Computed values

Formula	Symmetry	System	Functional	²⁷Al quadrupolar coupling constant [MHz]	Atomic spin population (Voronoi partitioning) [electrons]
corundum (Al2O3)	-	O-site F complexed with Al-site Zn, charge +1, spin 1/2, about C1 symmetry, nucleus: Al with 6 O at 1.83 to 1.99 Å, 1.91 Å from the atom with the most spin	DD-PBE0 on HSE06 geometries	-3.27	-0.008
wurtzite AlN	P63mc	S on N's site next to a vacancy of N, charge +1, spin 1/2, about C1 symmetry, nucleus: Al with 3 N at 1.88 to 1.90 Å, 2.67 Å from the atom with the most spin	PBEsol on HSE06 geometries	9.25	0.134